{"compound": "orthorhombic hafnium oxide (HfO2)", "space_group": "Pca21", "system": "In dopant on a Hf site (In_Hf)", "method": "hybrid DFT (HSE06)", "total magnetic moment in charge state 0 [μ_B]": 1, "total magnetic moment in charge state -1 [μ_B]": 0}
{"compound": "hexagonal gallium nitride", "system": "As–As complex (As_N–As_N)", "method": "hybrid DFT (HSE06)", "total magnetic moment in charge state +2 [μ_B]": 0, "total magnetic moment in charge state +1 [μ_B]": 1, "total magnetic moment in charge state 0 [μ_B]": 0}